We ran GW (G0W0 from HSE06) on InGaAs₂ (space group P4̄m2, tetragonal) and found that its theoretical largest eigenvalue gap in the neighborhood of the Fermi level is 0.807 eV and its theoretical HOMO-LUMO gap is 0.807 eV. Experiment gives Ga0.5In0.5As (alloy, F-43m) a band gap of 0.75 eV.
We ran PET-OMat-S (machine-learned potential) on the point defect Mo_Co in Ta₂Co (space group I4/mcm, tetragonal) (1 in 8) and found that its substitutional energy is 2.1 eV.